First-principles data

Formula, Symmetry, System, Functional, Result, experiment
Hf4Ga2BC, R3m, 1 + 1 superlattice, DFT-HSE06, energy of formation -0.64 eV per atom, -
RbCs₂Cu₃P₂, R3̄m, -, DFT-PBEsol, static permittivity 13.9, -
BaPt₂Ag₂Au, Cccm, -, DFT-HSE06, density of states within about 0.4 eV of the Fermi level 0.239 states/eV per atom, -
SrMg₂SnGe, P4/mmm, 2/2 superlattice, PET-OMat-S (machine-learned potential), energy of formation -0.44 eV per atom, -
Cu₂CrSbTe₄, R3̄m, 1/1 superlattice, DFT-HSE06, calculated band gap 0.54 eV, -
fluorite-type SnO₂, -, -, MACE-MPA-0 (machine-learned potential), energy of formation -1.61 eV per atom, "SnO2 (rutile, P42/mnm): formation enthalpy = -138.8 kcal/mol"
BaSrAg4Pd2, C2/m, 2 + 2 superlattice, DFT-r2SCAN, density 7.763 g/cm³; mean distance to the nearest neighbour 2.840 Å; lattice constant a 10.61 Å; lattice constant b 4.581 Å; lattice constant c 15.31 Å; β of the conventional cell 91.44 °, -
CoNi3Se2S2, P-42m, 2 + 2 superlattice, DFT-PBEsol, energy of formation -0.35 eV per atom, -
Zr₂Al, Cmcm, -, DFT-PBEsol, density of states within about 0.4 eV of the Fermi level 0.893 states/eV per atom, -
ZrTiMn₂Co₂, P4̄m2, 2/2 superlattice, PET-OMat-S (machine-learned potential), volume 13.4 Å³ per atom, -
SrPt₂Ge, R3̄m, -, PET-OMat-S (machine-learned potential), energy of formation -0.74 eV per atom, -
Ba₂La₂Cu₂Se₃S₃, Pm, 1/1 superlattice, DFT-PBEsol, mean electron mass 0.60 electron masses, -